When ThI3Cl (space group P41) is calculated with HSE06 hybrid DFT, the computed lowest direct bandgap is 2.93 eV. When Na₂AgI₄ (space group P1, triclinic) is calculated with r2SCAN meta-GGA, the volume is 35.1 Å^3/atom. When Sc3Ni3Al2Si (space group P-62m) is calculated with the learned potential PET-OMATPES, at its own relaxed structure and not DFT's, the V0 (MLIP-relaxed structure) is 15.60 Å^3/atom, the formation energy from a machine learning potential at its own optimized geometries is -0.537 eV/atom and the machine-learned force field energy above the hull of competing phases at MLFF-optimised geometries is 187 meV atom⁻¹. When Al₂CrS₄ (space group P4₂/mcm, tetragonal) is calculated with r²SCAN+rVV10, the enthalpy of formation is -1.08 eV/atom. When Na₂S (space group P4/nmm, tetragonal) is calculated with r2SCAN meta-GGA, the theoretical density is 1.99 g/cc, the E_compound − E_competing phases is 78 meV atom⁻¹ and the cohesive energy is 2.90 eV/atom. Experimentally, Na2S (C1, Fm-3m) has a density of 1.856 g/cm³. Experimentally, Na2S (Fm-3m) has a cohesive energy of 204.7 kcal/mol, or 2.959 eV per atom (experimental atomization energy per formula unit). When Cs₂HgBr₄ (space group P2₁/c, monoclinic) is calculated with r²SCAN+rVV10, the computed lowest direct bandgap is 2.91 eV. When Ca5Ge (space group I4/mcm) is calculated with GGA-PBE, the enthalpy of formation is -0.15 eV/atom. We ran GGA-PBEsol on RuReO₄ (space group I4₁md, tetragonal) and found that its magnetization M is 0.00 Bohr magnetons per atom. We ran PBE0 on K₂NiAs₂ (space group Cmcm, orthorhombic) and found that its enthalpy of formation is -0.54 eV/atom. When NaV₂F₆ (space group Pmn2₁, orthorhombic) is calculated with r²SCAN+U, the theoretical density is 3.46 g/cc and the E_compound − E_competing phases is 16 meV atom⁻¹. When Rb₂TiTe₃ (space group Cmcm, orthorhombic) is calculated with GGA-PBE, the theoretical density is 4.07 g/cc, the E_compound − E_competing phases is -63 meV atom⁻¹ and the cohesive energy is 3.26 eV/atom. When KCoMn₂O₆ (space group P6₃/mcm, hexagonal) is calculated with r2SCAN meta-GGA, the enthalpy of formation is -1.93 eV/atom. We ran r²SCAN+rVV10 on Ta2Te (space group P4/mmm) and found that its computed electronic band gap is 0.00 eV. We ran r²SCAN+U+rVV10 on CrTi₂O₆ (space group C2/m, monoclinic) and found that its volume is 10.5 Å^3/atom. When Cu(OH)F (space group Pna2₁, orthorhombic) is calculated with PBE0, the magnetization M is 0.00 Bohr magnetons per atom. When Li₂LaTa₂O₇ (space group I4/mmm, tetragonal) is calculated with r2SCAN meta-GGA, the theoretical density is 7.24 g/cc, the E_compound − E_competing phases is 53 meV atom⁻¹, the cohesive energy is 6.62 eV/atom and the DOS at the Fermi level is 0.11 per eV per atom.